Calculated properties

compound & symmetry & system & theory & result & experiment \\
\hline
SrRuB & P4/nmm & - & r2SCAN+rVV10 & density 4.69 g/cm³; energy above competing phases 4 meV/atom; cohesive energy 5.29 eV/atom; states at Fermi level 0.58 per eV per atom & - \\
La7TmNb24O72 & Cm & spin polarization neglected & r²SCAN & density 5.16 g/cm³ & - \\
Cu16Cd7PdO32 & I-4 & - & r2SCANh & density 6.84 g/cm³; energy above competing phases 49 meV/atom & - \\
Ba5Si8O21 & C2/c & - & r²SCAN & density 3.88 g/cm³; energy above competing phases 4 meV/atom; cohesive energy 6.34 eV/atom & Ba5Si8O21 (C2/c): density 3.93 g/cm³ (Eu-doped) \\
FeGaGe & Fddd & - & r²SCAN & density 7.53 g/cm³; energy above competing phases 106 meV/atom; cohesive energy 3.76 eV/atom; states at Fermi level 0.48 per eV per atom & - \\
zirconium pentatelluride & Cmcm & - & r2SCAN+D4 & density 5.87 g/cm³; energy above competing phases -25 meV/atom; states at Fermi level 0.02 per eV per atom & density 6.102 g/cm³ (X-ray lattice constants) \\
WPd7 & I4/mmm & - & r²SCAN & density 12.94 g/cm³; energy above competing phases 48 meV/atom; cohesive energy 4.64 eV/atom; states at Fermi level 0.74 per eV per atom & - \\
Y7Cu3Te12 & P1 & - & r2SCAN+rVV10 & density 5.75 g/cm³; energy above competing phases 16 meV/atom; cohesive energy 4.63 eV/atom & - \\
lithium orthoantimonate & P2/c & - & r²SCAN & density 4.55 g/cm³; energy above competing phases -42 meV/atom; cohesive energy 4.35 eV/atom & - \\
SrLu7W8O32 & P1 & - & r2SCAN+U & density 9.50 g/cm³; energy above competing phases 29 meV/atom & - \\
Zn2ScSbO6 & R3 & - & r2SCAN+rVV10 & density 5.94 g/cm³; energy above competing phases 3 meV/atom; cohesive energy 4.99 eV/atom & - \\
D03 Fe3Ga & - & - & r²SCAN & density 8.10 g/cm³; energy above competing phases 65 meV/atom; cohesive energy 4.27 eV/atom; states at Fermi level 1.19 per eV per atom & - \\
PrMg4Pd2 & P42/mnm & - & r²SCAN & density 5.08 g/cm³; energy above competing phases 17 meV/atom; states at Fermi level 0.51 per eV per atom & - \\
RuSiB & Pnma & no spin & r²SCAN & density 7.19 g/cm³; cohesive energy 5.81 eV/atom; states at Fermi level 0.108 per eV per atom & - \\
Fe7Ni5 & Cmmm & - & r²SCAN & density 8.29 g/cm³; energy above competing phases 55 meV/atom; cohesive energy 4.70 eV/atom; states at Fermi level 0.69 per eV per atom & - \\
CuHg2InSe4 & Cm & - & r2SCANh & density 6.94 g/cm³; energy above competing phases 22 meV/atom & - \\
ZrOsH3 & Cmcm & - & r2SCAN+rVV10 & density 10.62 g/cm³; energy above competing phases 43 meV/atom; cohesive energy 4.71 eV/atom; states at Fermi level 0.19 per eV per atom & - \\
Rh3BSb & P63/m & - & r²SCAN & density 10.22 g/cm³; energy above competing phases 11 meV/atom; cohesive energy 5.41 eV/atom; states at Fermi level 0.49 per eV per atom & - \\
Cu8V7WO32 & P1 & - & r2SCAN+U+rVV10 & density 5.02 g/cm³; energy above competing phases 127 meV/atom & - \\
Ag2CdSiS4 & Pmn21 & - & r²SCAN & density 4.52 g/cm³; energy above competing phases -13 meV/atom; cohesive energy 3.49 eV/atom & - \\
Hf6Zr30C36O & Pm & no spin & r²SCAN & density 7.50 g/cm³; cohesive energy 7.67 eV/atom; states at Fermi level 0.161 per eV per atom & - \\
Hf2CSb & P63/mmc & - & r²SCAN & density 11.76 g/cm³; energy above competing phases 25 meV/atom; states at Fermi level 0.43 per eV per atom & - \\
Na4Ba3As4 & Immm & - & r2SCAN+rVV10 & density 4.41 g/cm³; energy above competing phases -6 meV/atom; cohesive energy 3.12 eV/atom & - \\
SbTe2 & P-3m1 & - & vdW-DF-cx & density 6.70 g/cm³; energy above competing phases 53 meV/atom; states at Fermi level 0.65 per eV per atom & - \\
La4SnO8 & C2/m & - & r2SCAN+U+rVV10 & density 6.62 g/cm³; energy above competing phases 192 meV/atom & - \\
Ba2CaUO6 & P21/c & - & r²SCAN & density 6.58 g/cm³; energy above competing phases -52 meV/atom; cohesive energy 6.26 eV/atom & - \\
LaB2C2 & P4/mbm & spin polarization neglected & r²SCAN & density 5.27 g/cm³; cohesive energy 6.83 eV/atom; states at Fermi level 0.178 per eV per atom & - \\
KCuSn3 & I4mm & spin polarization neglected & r2SCAN+rVV10 & density 5.91 g/cm³; cohesive energy 3.25 eV/atom; states at Fermi level 0.319 per eV per atom & - \\
Sc3NiSi3 & Pnma & - & r²SCAN & density 3.99 g/cm³; energy above competing phases 19 meV/atom; cohesive energy 5.26 eV/atom; states at Fermi level 0.51 per eV per atom & - \\
defect chalcopyrite zinc aluminum telluride & - & - & r2SCAN+rVV10 & density 4.88 g/cm³; energy above competing phases -21 meV/atom; cohesive energy 3.28 eV/atom & density 4.95 g/cm³ (defect chalcopyrite, structure assignment uncertain) \\
Ta2Te3 & P63/mmc & no spin & r2SCAN+rVV10 & density 9.93 g/cm³; cohesive energy 5.14 eV/atom; states at Fermi level 0.385 per eV per atom & - \\
Sc6GeSe5 & C2/m & - & r²SCAN & density 4.96 g/cm³; energy above competing phases 0 meV/atom; cohesive energy 5.11 eV/atom; states at Fermi level 0.51 per eV per atom & - \\